First-principles data

formula  space group  system  method  ΔE_rxn for hydrolytic decomposition yielding H₂Te [eV per H₂O]
Pb₃Bi₂Te₆  R3̄m  anion: Te  rev-vdW-DF2  0.87